First-principles data

GGA-PBEsol gives GaBP2 (P3m1) a shear modulus (Hill average) of 81.62 GPa, a Young's modulus (Hill average) of 197.0 GPa, an elastic constant C11 of 218.1 GPa, an elastic constant C12 of 52.23 GPa and an elastic constant C13 of 41.20 GPa.

GGA-PBEsol gives Sr₂PdPtCd₆ (Amm2) a shear modulus (Hill average) of 18.24 GPa, a Young's modulus (Hill average) of 49.40 GPa, a Poisson's ratio (Hill average) of 0.354, a longitudinal speed of sound in a polycrystal of 3.174 km/s, a transverse speed of sound in a polycrystal of 1.508 km/s and an elastic Debye temperature of 175.5 K.

GGA-PBEsol predicts that TaV₃Pt₄Al₄ (P-43m) has a shear modulus (Hill average) of 69.60 GPa, a Young's modulus (Hill average) of 184.1 GPa, a highest zone-centre vibration of the computed cell of 344.4 cm⁻¹, an energy of mixing from TaPtAl and VPtAl in the F-43m structure of 10.39 meV/atom, a Poisson's ratio (Hill average) of 0.323 and a longitudinal speed of sound in a polycrystal of 5.160 km/s.

SevenNet-l3i5 (machine-learned potential) gives MoCoNi₂Al₂ (I4/mmm) a shear modulus (Hill average) of 64.82 GPa, a Young's modulus (Hill average) of 172.8 GPa, a highest zone-centre vibration of the computed cell of 408.7 cm⁻¹, an energy of mixing from MoNi3Al2 and MoCo3Al2 in the P4/mmm structure of 9.405 meV/atom, a Poisson's ratio (Hill average) of 0.333 and a longitudinal speed of sound in a polycrystal of 5.980 km/s.